crystal & space group & system & method & remark & result \\
\hline
CuAu-ordered GaSb$_{0.5}$As$_{0.5}$ & P$\bar{4}$m2, no. 115 & -0.8% (110) biaxial strain & LDA & - & E$_{strain}$ 0.961 meV/atom; direction-averaged in-plane stress σ$_{ip}$ (positive for tension) -0.802 GPa \\
ZrI4 & P-43m & +2% biaxial strain in the (001) plane, other dimensions held & LDA & - & E$_{strain}$ 1.726 meV/atom; direction-averaged in-plane stress σ$_{ip}$ (positive for tension) 0.369 GPa \\
bismuth telluride Bi$_8$Te$_9$ & R$\bar{3}$m, no. 166 & +0.75% (0001) biaxial strain & GFN1-xTB (tight binding) & - & E$_{strain}$ 0.526 meV/atom; direction-averaged in-plane stress σ$_{ip}$ (positive for tension) 0.350 GPa \\
Ga$_2$Al$_2$N$_3$As & P3m1, no. 156 & uniaxial [11$\bar{2}$0] strain of +1% & CHGNet 0.3.0 (machine-learned potential) & doubtful: it relaxed to a cell whose proportions differ from the given one's by over 8% & E$_{strain}$ 0.405 meV/atom; uniaxial normal stress (compression negative) 1.032 GPa \\
VTiCN & P4/mmm, no. 123 & uniaxial [001] strain of -1% & LDA & doubtful & E$_{strain}$ 1.920 meV/atom \\
Ge3Si & P3m1 & +2.4% uniaxial strain along [1-100], other dimensions held & Tersoff (force field) & - & E$_{strain}$ 6.191 meV/atom; uniaxial normal stress (compression negative) 3.712 GPa \\
cubic SrTiO$_3$ & - & uniaxial [111] strain of +1.2% & PBEsol & - & E$_{strain}$ 1.394 meV/atom; uniaxial normal stress (compression negative) 3.332 GPa \\
NaTiNBr & R3m, no. 160 & +3% (0001) biaxial strain & MACE-MPA-0 (machine-learned potential) & - & E$_{strain}$ 15.43 meV/atom; direction-averaged in-plane stress σ$_{ip}$ (positive for tension) 4.770 GPa \\